AlPb2NbO6 [No. 38]
functional: AM05
theoretical smallest direct gap: 1.444 eV

CuGaOSe [No. 156], under 2.5 GPa pressure
functional: HSE03
theoretical smallest direct gap: 0.706 eV

BeMg2Te2Se [No. 8]
functional: HSE06
theoretical smallest direct gap: 2.436 eV

C8H9NSe [No. 2], under 1 GPa pressure
functional: HSE06+D3(BJ)
theoretical smallest direct gap: 2.910 eV

POI3 [No. 31]
functional: DD-RSH-CAM
remark: doubtful: the differences between the cells may be largely numerical noise or rounding
theoretical smallest direct gap: 4.516 eV

RbKCl2F12 [No. 148]
functional: M06-2X
theoretical smallest direct gap: 7.523 eV

Cd3HgS4 [Amm2], +1.5% biaxial strain in the (010) plane
functional: DD-PBE0
theoretical smallest direct gap: 1.524 eV
median energy of the optical transitions: 6.099 eV

C2H6Zn [No. 14], under 2 GPa pressure
functional: r2SCAN+D3(BJ)
theoretical smallest direct gap: 4.672 eV